Computed values

When an O atom (in OS; bonded to S, and to Ta of the surface) of reacted SOCl2 (split into OS (on Ta) and 2 × Cl (on Ta)) on distorted, bare (100) slab of cubic TaN (θ = 0.65 nm⁻²) is calculated with r2SCAN ΔSCF on r2SCAN+rVV10 geometries (remark: not checked against measurements; the thin slab distorts; the surface is metastable, as it has a lower form; the slab is probably too thin, so it may be 0.4 eV off; other products may be lower), the O 1s BE shift (after adding the work function of the surface without adsorbates, reference: O attached to S in SOCl$_2$ vapor) is -5.08 eV, the O 1s BE shift, initial-state part (adsorbate-free surface WF added, reference: O bonded to S in gas-phase SOCl$_2$) is -1.82 eV and the O 1s BE shift due to final-state effects, referenced to O bound to S in SOCl$_2$ vapor (WF of the adsorbate-free surface added to the BE) is -3.26 eV. We ran r2SCAN on a Zn atom (bonded to 4 O at 1.92 to 2.05 Å) (the lower in coupling of 2 such) in amorphous oxide of Ga and Zn in the atomic ratio 1:2 (pristine, quenched model 5) (remark: such values missed their lab check; a learned potential made the glass; the sign means little, as η is near 1) and found that its QCC C_Q for Zn-67 is -22.2 MHz and its η (EFG) is 0.90. When O_i in the interfacial region of SiO$_2$ on Si(110) (on the a-SiO$_2$ side, 4.8 Å from interface 1, bonds to Si: 2 at charge 0, 2 at charge -2) is calculated with HSE06 (remark: one site in one model; the defect moves or rebonds away from this site; not converged with the cell's size; its depth differs with its charge; this method missed its lab check; includes rebonding), the configuration-coordinate difference ΔQ between the 0 and -2 charge states is 22.9 amu^½ Å. When a shorted metal-ferroelectric-metal structure of Pca2_1 Hf$_{0.5}$Zr$_{0.5}$O$_2$(001) with O-terminated IrO$_2$(100) as top and bottom electrodes (8 cation planes thick, ordered alloy, rutile IrO2 strained to fit the film, abrupt single-domain model, polarization counted from cubic fluorite, with 1/2 N added for each outermost cation at its top interface, polarized away from the top interface, at the interface that the polarization points toward) is calculated with r2SCAN+rVV10 (remark: not checked against measurements; an electrode reconstructed; the film reconstructed here), the areal density of Zr(film)–Ir(electrode) contacts is 7.6 per nm², the smallest interatomic separation between film-side Zr and electrode-side Ir is 2.93 Å and the mean contact distance d(Zr_film–Ir_electrode) is 3.24 Å. When H migration by the interstitial mechanism in WSi2 (space group I4/mmm) is calculated with r2SCAN (remark: not checked against measurements), the activation energy for migration in the (001) plane neglecting zero-point energy is 0.31 eV and the zero-point-corrected activation energy for migration in the (001) plane is 0.31 eV. When the etch step (*N)2Si(OH)2 + H2O(g) → (*N)Si(OH)3 + *NH (H2O breaking the Si-N back bond; once the site has reacted with 1 H2O) on NH$_2$/NH-terminated β-Si$_3$N$_4$(10$\bar{1}$0) (4.5 NH$_2$/nm², 4.5 NH/nm²) (supercell cross-section 1.32 nm²) is calculated with r2SCAN+rVV10, the energy of the highest occupied state of the initial slab, referenced to vacuum is -5.20 eV, the pre-reaction lowest unoccupied energy level of the slab with respect to vacuum is -0.91 eV and the change in the slab's outward dipole per simulation cell on going from the unreacted surface to the saddle point is -0.12 e Å. We ran transition-state theory on r2SCAN+rVV10 on the reaction O-Mn(EtCp)* + H2O → O-Mn(OH)* + EtCpH (co-reactant's ligand exchange; following O-H* + Mn(EtCp)2 → O-Mn(EtCp)* + EtCpH; the grafted Mn is bonded to one O and one OH of the surface) on SiO$_2$(101) surface (α-cristobalite) bearing 4.9 OH/nm² as single silanols (periodic surface cell, 1.63 nm²) (remark: this method missed its lab check on barriers; the products lie above the transition state) and found that its log10(k/s⁻¹) from the adsorbed state at 300 °C is 7.5 and its log10(k/s⁻¹) from the adsorbed state at 400 °C is 8.2. When an ordered monolayer of the alcohol C12H26O (R-OH → RO* + ½ H2, R = dodecyl) on clean Cu(100) (grafting density 3.94 molecules/nm², 1 per simulation cell) is calculated with r2SCAN+rVV10 on rev-vdW-DF2 geometries (remark: not checked against measurements), the monolayer formation energy per molecule from the uncoated substrate and the vapor (negative values favorable) is -1.55 eV and the substrate work function before coating is 4.66 eV. When gallium-site palladium in GaN (gallium nitride) (charge +1, spin 1, about C3v symmetry, nucleus: Pd with 4 N at 1.97 to 2.06 Å, part of the defect and with the most spin) is calculated with HSE06, the Voronoi spin population of the atom is 0.802 electrons, the l = 0 projected spin population in the atom's PAW sphere is -0.006 electrons, the p-orbital spin population in the atom's PAW sphere is 0.043 electrons, the d-orbital spin population in the atom's PAW sphere is 0.691 electrons and the f-orbital spin population in the atom's PAW sphere is 0.001 electrons. We ran r2SCAN+rVV10//rev-vdW-DF2 on the reaction MoCp(CO)2(NO)* → Mo(CO)2(NO)* + (Cp)* on Mo(321) precovered with 10.8 NH per nm² (cell cross-section 1.67 nm^2) (remark: the same calculation in rev-vdW-DF2 missed its lab check on clean surfaces' barriers; the barrier may be far too high, as the path may not begin at the reactant's lowest pose; only an estimate, as no saddle converged) and found that its transition-state energy referenced to the vapour-phase reactant is -0.24 eV. We ran r2SCAN on interstitial Zn in a-Si:H with 10 at.% H (E$_F$ = E$_g$/2 above the VBM) (remark: not checked against measurements; a learned potential made the glass; no lower charge was tried) and found that its minimum-energy charge state q is 0.00 e. We ran r2SCAN+rVV10//rev-vdW-DF2 on Al(acac)(CH3)2 adsorbed on Al-terminated Ni2Al3(10-11) (acac: acetylacetonate) (remark: the same calculation in rev-vdW-DF2 missed its lab check) and found that its surface binding energy of the adsorbate, E$_b$ (negative if bound) is -2.95 eV and its formation energy taking Al(s), CH$_4$(g), H$_2$O(g) and H$_2$(g) as the reference states is 2.42 eV. When Pt migration by the vacancy mechanism in OsAl (space group Pm-3m) (on Os's site, paired with a vacancy of Os) is calculated with r2SCAN, the q$_{Bader}$(Pt) at the transition state is -2.10 e, the μ(Pt) at the transition state is 0 Bohr magnetons, the V$_{rel}$ (saddle point) is 2.9 Å3, the minimum Pt-Al distance at the transition state is 2.61 Å and the minimum Pt-Os distance at the transition state is 2.92 Å. When antimony-site scandium in orthorhombic antimony selenide (space group Pnma) (substitutional on Wyckoff letter c (multiplicity 4), selenium coordination number 5, mean neighbour distance 2.84 Å) is calculated with r2SCAN+rVV10, the Bader charge of the Sc atom in charge state +2 is 1.78 e and the Bader charge of the Sc atom in charge state 0 is 1.77 e. When Cl interstitial in amorphous InGaZnO$_4$ (charge -1, as a chloride ion, with Cl bonded to Zn at 2.42 Å, Zn at 2.45 Å) is calculated with r2SCAN (remark: a learned potential made the glass), the harmonic frequency of the defect's highest localized mode with the host clamped is 261 cm^-1 and the Bader charge of that Cl is -0.69 e. We ran r2SCAN-D4/SMD//B3LYP-D4 with 12 explicit outer waters on the loss of H⁺ and H$_2$O from [Hg(NO$_3$)(H$_2$O)$_5$]⁺ to give [Hg(NO$_3$)(OH)(H$_2$O)$_3$] in water (ligand, in any protonation state: nitrate) (remark: the same calculation in ωB97M-V/SMD missed its lab check; the method's mean absolute error on like measurements is 2.6 log units) and found that its −log₁₀ K$_a$ (T = 25 °C) is 4.1. When Si diffusion along the Σ7 (21-30)[0001] symmetric tilt grain boundary in hcp Ru is calculated with PBEsol (remark: the same calculation in r2SCAN missed its lab check), the E$_{segr}$ vs the solute in its ground-state site in bulk Ru (<0 = bound) is -1.42 eV. When the elementary step CH$_3$OH* ⟶ CH$_3$O* + H* on an Ir(211) surface precovered with hexafluoroacetylacetonate at 1.6 nm⁻² (1.82 nm² cell, hfac: hexafluoroacetylacetonate) is calculated with RPBE//rev-vdW-DF2 (remark: not checked against measurements), the reaction energy E$_{rxn}$, non-interacting separate adsorbates is -0.39 eV. We ran HSE06 on a magnesium–calcium defect pair (Mg$_{Al}$–Ca$_{Al}$) in AlN (aluminum nitride) (charge 0, spin 1, about Cs symmetry, nucleus: N with 3 Al at 1.92 to 1.94 Å and 1 Ca at 2.22 Å, with the most spin) (remark: the ground state is unsure) and found that its isotropic part of the nitrogen-14 hyperfine tensor is 11.9 MHz, its axial part b of the ¹⁴N hyperfine interaction (A∥ = a$_{iso}$ + 2b) is 17.7 MHz, its C$_Q$(¹⁴N) is 5.07 MHz, its quadrupole asymmetry parameter is 0.00, its Voronoi spin population of the atom is 0.749 electrons and its l = 0 projected spin population in the atom's PAW sphere is 0.018 electrons. We ran r2SCAN on a Zr atom (bonded to 6 O at 2.04 to 2.21 Å; bonded to the added O; 3.1 Å into the monoclinic ZrO2(010) from the electrode's outer plane) at interstitial O (4.3 Å into the monoclinic ZrO2(010) from the electrode's outer plane) in a stack of TiN(001)/monoclinic ZrO$_2$(010)/TiN(001) capacitor with excess oxygen (5.5 atoms/nm²) (remark: one small model of the interface; includes a wider rearrangement of the stack) and found that its topological (Bader) charge of Zr in the ground state is 2.67 e and its increase in electron population on the core-hole atom from states within about 1 eV of the Fermi energy is 0.53. We ran harmonic transition-state theory on RPBE//rev-vdW-DF2 on SiH$_3$(a) → SiH$_2$(a) + H(a) on the Pt(111) facet (remark: the saddle is mainly another motion than the bond's breaking) and found that its log₁₀ of the forward rate constant k$_f$ (s⁻¹) at 200 °C is 11.8, its log₁₀ of the forward rate constant k$_f$ (s⁻¹) at 300 °C is 11.8, its log₁₀ of the forward rate constant k$_f$ (s⁻¹) at 400 °C is 11.8 and its log10 k$_b$ (s⁻¹ per site, unit coverages) at 300 °C is 4.4. We ran RPBE//r2SCAN+rVV10 on the reaction O-H* + Ti(OiPr)4 → O-Ti(OiPr)3* + iPrOH (first ligand exchange) on hydroxylated β-Ga$_2$O$_3$(010) with 5.8 terminal and 5.8 bridging OH/nm² (periodic surface cell, 1.37 nm²) (remark: r2SCAN+rVV10 missed its lab check on barriers; the path ends above the lowest product, and the step's own rise may be far lower) and found that its energetic span of the reaction path, desorption included (largest rise from any state to a later one) is 1.49 eV. We ran rev-vdW-DF2//r2SCAN+rVV10 on the removal of one surface atom as SiF(g) on OH-terminated Si(111) (one OH per top Si) with 2.6 OH per nm² replaced by F (1.15 nm^2 surface supercell) (remark: not checked against measurements; an upper bound) and found that its energy of removal at the most favourable site found, using surface ligands where any are needed is 5.51 eV. When a zinc–silicon defect pair (Zn$_{Al}$–Si$_{Al}$) in alpha-alumina (charge -1, spin 1/2, about C1 symmetry, nucleus: O with 1 Si at 1.74 Å and 3 Al at 1.88 to 2.09 Å, 1.74 Å from the atom with the most spin) is calculated with r2SCAN on HSE06 geometries (remark: this charge is never the stable one; in a test radical the isotropic part was over 25% off the all-electron value), the ¹⁷O hyperfine coupling (A$_{xx}$ + A$_{yy}$ + A$_{zz}$)/3 is -99.9 MHz and the axial component of the ¹⁷O hyperfine tensor, (A∥ − A$_{iso}$)/2 is -7.40 MHz. When an O vacancy with added N near the interface of amorphous SiO$_2$ on monolayer MoS$_2$ (in the amorphous SiO$_2$, 1.8 Å away from interface 1) is calculated with HSE06+D3(BJ) (remark: one site in one model; shallow levels aren't counted), the ground-state charge for an electron chemical potential at the VBM of monolayer MoS$_2$ is 0.00 e and the q$_{stable}$ (E$_F$ = E$_{CBM}$ of monolayer MoS$_2$) is -1 e. When an O atom (bonded to 4 In at 2.17 to 2.29 Å) in amorphous oxide of In and Ga in the atomic ratio 2:1 (pristine, quenched model 7) is calculated with r2SCAN (remark: such values missed their lab check; a learned potential made the glass), the ¹⁷O C_Q is -2.14 MHz and the η (EFG) is 0.89. We ran PBEsol (partly with r2SCAN force constants) + T-matrix and Boltzmann transport on substitutional sulfur in Ge (germanium) (+2 charge state, excluding phonon scattering by free carriers) (remark: the same calculation in r2SCAN missed its lab check on dopants that give free carriers; from a small supercell, whose images affect the defect strongly; the host's gap nearly or wholly closes in this functional; the force constants are rough; sensitive to a small gap between the defect's levels) and found that its κ$_L$ at 300 K with 1 × 10¹⁷ defects/cm³ is 49.9 W/m-K, its κ$_L$ at 300 K with 1 × 10¹⁸ defects/cm³ is 49.8 W/m-K, its κ$_{ph}$ (T = 300 K, n$_{def}$ = 1 × 10¹⁹ cm⁻³) is 48.4 W/m-K, its lattice thermal conductivity at 300 K for a defect concentration of 1 × 10²⁰ cm⁻³ is 39.7 W/m-K and its κ$_{lat}$(300 K) at a defect concentration of 1×10²¹ cm⁻³ is 20.3 W/m-K. We ran r2SCAN (VASP) on Zn substituting for Ag at the (111) coherent twin boundary in Ag (silver) (space group Fm$\bar{3}$m) and found that its zinc Bader net charge at the nearest site to the fault plane is 0.3 e, its closest zinc–silver contact at the position nearest the plane of the fault is 2.876 Å, its off-site shift Δr(Zn) at the site closest to the fault is 0.00 Å, its Q$_{Bader}$(Zn), far from the fault is 0.3 e, its shortest Zn–Ag bond length far from the fault is 2.874 Å and its off-site shift Δr(Zn) at a site remote from the fault is 0.00 Å. When the reaction Ni(tmeda)Cl2(g) + 1/2 Si2H6(g) → Ni(s) + tmeda(g) + SiCl2(g) + 3/2 H2(g) (tmeda: tetramethylethylenediamine) is calculated with r2SCAN+rVV10//rev-vdW-DF2 (remark: this method missed its lab check, putting depositions too far uphill), the ΔE$_{el}$ for the reaction is 1.44 eV, the ΔG at 200 °C with each gas at 1 bar is -0.21 eV, the ΔG at 300 °C with each gas at 1 bar is -0.51 eV and the ΔG at 400 °C with each gas at 1 bar is -0.81 eV. When HCl on the (101) face of Al/Cu-terminated θ-CuAl$_2$ is calculated with r2SCAN+rVV10//rev-vdW-DF2 (remark: the same calculation in rev-vdW-DF2 missed its lab check on binding energies), the harmonic Gibbs free energy of adsorption at 10 Pa and 200 °C is 0.70 eV, the harmonic Gibbs free energy of adsorption at 10 Pa and 300 °C is 0.90 eV and the harmonic Gibbs free energy of adsorption at 10 Pa and 400 °C is 1.09 eV. When the Cl-for-O substitution in amorphous In-Ga oxide with 3 In to every 1 Ga is calculated with r2SCAN (remark: a learned potential made the glass; not checked against measurements; the sites that gave a value needn't be typical), the SD over sites of the energy of incorporation from ½Cl$_2$ into an existing oxygen vacancy (charge 0 before, +1 after, Fermi level at the conduction band edge) is 0.36 eV. When a Ga atom (bonded to 5 O at 1.83 to 2.18 Å) in amorphous 1:3:2 indium-gallium-zinc oxide (pristine, quenched model 6) is calculated with r2SCAN (remark: such values missed their lab check; a learned potential made the glass), the C_Q(⁷¹Ga) is -24.4 MHz and the η (EFG) is 0.66.